First-principles data

Ta6IrRh in Pm-3 / MGGAC / density of states within about 0.2 eV of the Fermi level: 0.365 states/eV per atom
Zr4Se3Te5, 2D slab / DFT-LDA / density of states within about 0.2 eV of the Fermi level: 0.246 states/eV per atom